{"compound": "Fe6PtNi", "space_group": "Fm-3m", "system": "+2.25% biaxial strain in the (110) plane", "method": "BEEF-vdW", "calculated band gap [eV]": 0.00}
{"compound": "KRbNaHoF6", "space_group": "F-43m", "method": "B3LYP", "net spin moment [μ_B/atom]": 0.40}
{"compound": "Ga3Al3P4Sb2", "space_group": "P3m1", "method": "HLE17", "calculated direct band gap [eV]": 0.241}
{"compound": "Be3Hg2S3Te2", "space_group": "I-4m2", "method": "r2SCAN meta-GGA", "calculated direct band gap [eV]": 0.579}
{"compound": "VRh", "space_group": "Pmma", "method": "HSEsol", "N(E) within ~0.4 eV of EF [states/eV per atom]": 0.702}
{"compound": "Ga2Se2Te", "space_group": "I41md", "system": "+1.5% biaxial strain in the (001) plane", "method": "GW (G₀W₀@HSE06)", "calculated band gap [eV]": 3.24}
{"compound": "LaMnTiSn2", "space_group": "I-4m2", "method": "MACE-MPA-0 (machine-learned potential)", "lowest Γ-point phonon frequency excluding acoustic modes (imaginary reported as negative) [cm-1]": 68.04}
{"compound": "MgCd3SeTe3", "space_group": "P3m1", "system": "-3.6% biaxial strain in the (0001) plane", "method": "DFT (PBEsol)", "optical transition energy (median) [eV]": 4.381, "E_strained − E_unstrained [meV atom⁻¹]": 19.88, "mean biaxial stress (tension positive) [GPa]": -2.700}
{"compound": "C10H10O4S2", "space_group": "P-1", "method": "r2SCAN+rVV10", "calculated band gap [eV]": 3.07}
{"compound": "Ni3Al", "space_group": "I4/mmm", "method": "r2SCAN+rVV10", "remark": "doubtful: the average over energy may be far from the value at the Fermi level itself, and can even change the other way", "N(E) within ~0.2 eV of EF [states/eV per atom]": 1.282}
{"compound": "Pb2HgSnTeSe3", "space_group": "Pm", "system": "at 6 GPa", "method": "PET-MAD-S 1.6 (machine-learned potential)", "mean atomic volume [A^3/atom]": 26.1}
{"compound": "TeAsBr", "space_group": "P21/m", "method": "r2SCAN+D3(BJ)", "electron band mass [mₑ]": 0.40}
{"compound": "Co2Ni", "space_group": "P-3m1", "method": "EAM (force field)", "polycrystalline shear modulus in the Voigt-Reuss-Hill approximation [GPa]": 69.51, "E_Hill [GPa]": 184.6, "C11 [GPa]": 299.7, "C12 [GPa]": 130.8, "C13 [GPa]": 106.3, "C33 [GPa]": 321.1}
{"compound": "AgAlTiTe4", "space_group": "I-4", "method": "DFT (PBEsol)", "mean atomic volume [A^3/atom]": 30.8}
{"compound": "NbS (niobium monosulfide)", "space_group": "P-6m2", "system": "+1.5% uniaxial strain along [1-100]", "method": "HISS", "N(E) within ~0.2 eV of EF [states/eV per atom]": 0.505, "average Fermi velocity [10⁵ m/s]": 7.142, "E_strained − E_unstrained [meV atom⁻¹]": 2.673, "uniaxial stress σ (positive in tension) [GPa]": 3.812}
{"compound": "Zn3Hg4STe6", "space_group": "R3m", "method": "Stillinger-Weber (force field)", "lowest Γ-point phonon frequency excluding acoustic modes (imaginary reported as negative) [cm-1]": 18.51}
{"compound": "TiWCo6", "space_group": "Fm-3m", "method": "PET-OMat-S (machine-learned potential)", "lowest Γ-point phonon frequency excluding acoustic modes (imaginary reported as negative) [cm-1]": 100.5}
{"compound": "LiYO2", "space_group": "P4/nmm", "method": "TPSS", "optical transition energy (median) [eV]": 8.839}
{"compound": "TaTi4S6Se4", "space_group": "P3m1", "system": "on the lattice of TaSn4S6Se4", "method": "rev-vdW-DF2", "calculated band gap [eV]": 0.00}
{"compound": "Ca2BiTaO6", "space_group": "C2/m", "method": "DFT (PBEsol)", "lowest Γ-point phonon frequency excluding acoustic modes (imaginary reported as negative) [cm-1]": -63.82}
{"compound": "Ti2Ag3", "space_group": "P4/nmm", "method": "SCAN+rVV10", "net spin moment [μ_B/atom]": 0.14}
{"compound": "YLu2Hg3", "space_group": "P4/mmm", "method": "r2SCAN meta-GGA", "ρ [g/cc]": 11.83, "mean nearest-neighbour (NN) spacing [Å]": 3.149, "length of lattice vector a [Å]": 3.653, "cell length c [Å]": 10.94, "mean distance between the mercury site and the 14 closest atoms [Å]": 3.372}
{"compound": "As2SSe2", "space_group": "C2/m", "system": "at 0.5 GPa", "method": "rev-vdW-DF2", "hole effective mass (harmonic mean over directions) [mₑ]": 0.408, "optical transition energy (median) [eV]": 2.379}
{"compound": "SrCaPd2CuGe3", "space_group": "P1", "system": "+1% uniaxial strain along [001]", "method": "BLYP", "N(E) within ~0.4 eV of EF [states/eV per atom]": 0.551}